Simulation summary

1. CH3CH2C(O)CHCHCCHCH* + O* → CH3CH2C(O)CCHCCHCH* + OH* on Mo(110): harmonic transition-state theory on optB88-vdW//rev-vdW-DF2 (remark: the same calculation in rev-vdW-DF2 missed its lab check on barriers) log10 of the forward rate constant in site⁻¹ s⁻¹ at 200 °C and unit coverages -1.4, log10 of the forward rate constant in site⁻¹ s⁻¹ at 300 °C and unit coverages 1.2, log10 of the forward rate constant in site⁻¹ s⁻¹ at 400 °C and unit coverages 3.0, log10 of the reverse rate constant in s⁻¹ at 300 °C, per site at unit coverages 6.5
2. N(CH3)3 loss from AlH(N(CH3)3)* to give AlH* + N(CH3)3* on ruthenium (0001): harmonic transition-state theory on rev-vdW-DF2 (remark: this method missed its lab check on barriers) log10(kf/s⁻¹) at 200 °C 0.8, log10(kf/s⁻¹) at 300 °C 3.0, log10(kf/s⁻¹) at 400 °C 4.6, log10 of the reverse rate constant in s⁻¹ at 300 °C, per site at unit coverages 6.9